Computed values

Task: estimate the transition-state theory on rev-vdW-DF2//r2SCAN+rVV10 result for the reaction [C2H6N]* + HfCpCl3 → Cl* + [C2H6N]Hf(C5H5)Cl2 (HfCpCl3 = trichloro(cyclopentadienyl)hafnium) at a full inhibitor layer of bis(dimethylamino)dimethylsilane (bound by SiMe2(NMe2)2 → SiC4H12N* + C2H6N*; 1.3 per nm²) on W(110) (clean surface) (1.48 nm² supercell, gas pressure 10 Pa) (remark: not checked against measurements; a higher saddle may lie on the way; from a constrained structure, not a true saddle; the separated products may be too high; the top may be a constrained point on the way into the layer; with estimated vibrations).
Answer: log10 of the net rate per site in s⁻¹ at 150 °C, for this reaction in the absence of competing ones -19.6, log10 of the net rate per site in s⁻¹ at 250 °C, for this reaction in the absence of competing ones -16.2 and log10 of the net rate per site in s⁻¹ at 350 °C, for this reaction in the absence of competing ones -13.9